Computed values

compound	symmetry	system	theory	remark	result	measured
Ag₃₅Se	P6̄m2	-	DFT-r2SCAN	-	formation energy from the elements 0.01 eV per atom	-
Ba₂₄In₁₅AsP₃₂	P1	-	HSEsol	-	computed bandgap 1.45 eV	-
Ba₁₃W₁₀O₃₉	R3̄m	-	DFT-r2SCAN	the magnetic order is undecided	total magnetic moment per atom 0.01 μB per atom	-
Na₃O(OH)	Pnma	compare: mixture	BEEF-vdW against the same mixture relaxed again	-	ΔE vs. competing-phase mixture (BEEF-vdW) 26 meV atom⁻¹	-
Nd₈O₉Se₃	P2₁/m	-	DFT-r2SCAN	4f moments left out	total magnetic moment per atom 0.00 μB per atom	-
Sc6Nb2C7	P4332	-	DFT-r2SCAN	-	volume 13.2 Å³ per atom	-
Ca₅Ag₂Sn₄	Pbam	-	DFT-r2SCAN	-	computed bandgap 0.00 eV	-
W₃AlB₃	Cmcm	-	DFT-r2SCAN	-	volume 10.8 Å³ per atom	-
In₈Te(011̄3) surface	P3̄m1	-	DFT-r2SCAN	on (01−13), nearest to In	CO₂ dissociated-state energy with the fragments next to each other (r2SCAN meta-GGA) 0.78 eV	-
Mn₂FeO₅	Cmcm	-	DFT-r2SCAN	-	formation energy from the elements -1.88 eV per atom	-
LaTi₃TaN₅(106) surface	Pmmn	-	DFT-PBEsol	-	workfunction 3.03 eV	-
ilmenite-type ZnTiO₃	-	-	DFT-r2SCAN	-	formation energy from the elements -2.65 eV per atom	formation enthalpy = -309.1 kcal/mol (298 K)
Ti₅Ag₄(001) surface	I4/mmm	-	the study of adsorption in HSE06+D4 (starting from r2SCAN's structures)	on one of two sides that nearly tie	Cl adsorption energy (HSE06+D4) -1.37 eV	-
Sc₃SbS₃	I4₁32	-	DFT-r2SCAN	-	calculated density 3.63 g/cm^3; ΔE vs. competing phases 83 meV atom⁻¹; cohesive energy 5.18 eV per atom	-
Mg2Zn(CN2)3	R-3c	-	DFT-r2SCAN	-	K0 112 GPa	-
Zr₂VSi₂(301) surface	P4/mbm	-	DFT-r2SCAN	-	workfunction 3.92 eV	-